Computed values

Calculations on In6GaP4As3 [R3m, rhombohedral] with PET-OMat-S (machine-learned potential) yield a cell volume per atom of 27 Å3/atom.